Calculated properties

formula; symmetry; system; theory; remark; result; experiment
Pt2Ge3; P-3m1; -; PBEsol; -; "density 11.49 g/cm³; mean distance to the nearest neighbour 2.559 Å; lattice constant a 4.113 Å; lattice constant c 5.998 Å; mean distance from the Ge site to its first shell of neighbours 2.861 Å"; -
Ga3AlAs4; R3m; -; PBEsol; -; volume 22.7 Å³ per atom; -
TiSi3C4; P-4m2; -; PBEsol; doubtful; static dielectric constant 14.7; -
ordered Ga0.5Al0.5N; R3m; -; PET-OMAD-S (machine-learned potential); -; "elastic constant C44 92.81 GPa; Poisson's ratio (Hill average) 0.260; Vickers hardness (empirical estimate) 16.20 GPa; longitudinal speed of sound in a polycrystal 8.363 km/s; transverse speed of sound in a polycrystal 4.761 km/s; elastic Debye temperature 709.8 K"; -
Al3P2Sb; P3m1; on the lattice of Al3P2As; rSCAN; doubtful: the gap is so narrow that the bands may be crossed or inverted; calculated smallest direct gap 1.166 eV; -
Ca3PCl3 perovskite; -; -1.5% biaxial strain in the (001) plane; PBEsol; -; "lowest optical phonon at the zone centre (negative if imaginary) 60.76 cm⁻¹; mean lattice thermal conductivity at 300 K 3.766 W/(m K); lattice thermal conductivity across the c axis at 300 K 3.910 W/(m K); lattice thermal conductivity along the c axis at 300 K 3.478 W/(m K); mean lattice thermal conductivity at 300 K with a single isotope of each element 3.834 W/(m K)"; -
HfMoC; P3m1; -; PBEsol; -; phonon-limited resistivity at 300 K 113.0 μΩ cm; -
GaP; -; -; LDA; -; calculated band gap 1.39 eV; band gap = 2.26 eV (cubic, 300 K)